First-principles data

At the SOGGA11 level, beta-PdCu shows a density of electronic states g(E) within roughly 0.4 eV on either side of the Fermi level of 1.188 states/eV per atom.